Q: What does r²SCAN+rVV10 give for the Mo(110)/w-Al0.67Sc0.33N(0001)/Mo(110) capacitor in short circuit (8 cation planes thick, ordered alloy with zigzag chains of the rarer cation, bcc Mo strained to fit the film, abrupt single-domain model, with W in place of the metal of the electrode's first plane at its top interface, polarized away from the top interface, at the interface that the polarization points away from) (remark: not checked against measurements)?
A: The 2D density of Sc(film)···W(electrode) close contacts is 15.7 per nm², the smallest interatomic separation between film-side Sc and electrode-side W is 2.71 Å and the average Sc(film)–W(electrode) contact distance is 3.31 Å.